Crystal & Space group & Case & Functional & Computed minimum direct band gap [eV] \\
\hline
As1 Mg1 P1 Sn1 & #24 & cell parameters taken from MgGeAsP & HSE06 & 1.702 \\
Sc2ZnSnO6 & R3 & - & evGW0@r²SCAN & 5.396 \\